First-principles data

Compound  Symmetry  System  Method  Computed band gap [eV]  experimental value
AgHg2InSe2S2  P1  -  HSE06  0.7  -
Mo2As3  C2/m  under biaxial strain of -1.6% in the (001) plane  HSE06  0.0  -
V2InO6  C2/m  -  HSE06  0.0  -
Ga4Al4Sb5As3  P3m1  -  LDA  0.0  -
SrAu2SnSe4  I222  at 2 GPa  revPBE0  2.0  -
FrKLaAgCl6  F-43m  -  HSE06  4.9  -
Ca2CdO3  P-3m1  in the Ca2MgO3 lattice  LDA  2.8  -
Ge6Se5Te  C2/m  under biaxial strain of -3% in the (010) plane  BEEF-vdW  0.0  -
WPd4  I4/m  in the WNi4 lattice  HSE06  0.0  -
niobium disulfide  P42/mnm  -  HISS  0.0  NbS2 (phase not stated): band gap = 0 eV (a metal, no gap)
C22H18O2  P-1  pressure: 1 GPa  DD-PBE0  4.2  -
Cs4RbCuSb2  R-3m  under uniaxial strain of +1% in the [1-100] direction  B3LYP  1.5  -
MgTi3Fe4  R-3m  -  rVV10+SOC  0.0  -
LiCd2GaS4  I-4  +4.5% biaxial (001) strain at constant perpendicular cell length  HSEsol  2.5  -
Cs2SeS2  Cmc21  -  HSE06  2.2  -
LiCdSeH  R-3m  -  HSE06  2.9  -
C4O6  P21/c  -  DD-RSH-CAM+SOC  7.2  -
Al2B4N3As3  Amm2  -  DD-PBE0+SOC  0.8  -
sodium pyrosilicate  P2/c  -  r²SCAN+D3(BJ)  4.0  -
Cs2La2TeSe3  P3m1  under biaxial strain of +3% in the (11-20) plane  evGW0@r²SCAN  2.8  -
Mo6Co  R-3m  pressure: 1.5 GPa  r2SCAN  0.0  -
BaZrPbO5  C2/c  -  r2SCAN  1.6  -
KNbO3  Amm2  at 5 GPa  RS-DDH  3.6  -
TlCdCrCl6  P312  -  sX-LDA  2.7  -
iridium monosilicide  Pm-3m  in the CoSi lattice  rMS-RPBEl  0.0  -
coesite (silica)  -  under biaxial strain of +2% in the (100) plane  GW (G₀W₀@r²SCAN)  8.8  unstrained SiO2 (amorphous, fused silica): band gap = 9.0 eV (298 K)
rhombohedral aluminum carbide  R-3m  shear strain of +1.12% between the [0001] and [11-20] directions  DD-RSH-CAM  2.3  unstrained Al4C3 (R-3m): band gap = 3.0 eV (approximate value)
Mn3FeB3C  Pm  +2.4% biaxial strain in the (001) plane  AM05  0.0  -
Ba2TiNbO6  P4/mmm  shear strain of +2.25% between the [100] and [001] directions  AM05  0.0  -
La2Co17  R-3m  -  HSE06  0.0  -
Sr4CaO5  I4/m  -  r2SCAN  3.8  -
Ga4AlInN6  Cmmm  -  evGW0@r²SCAN  1.3  -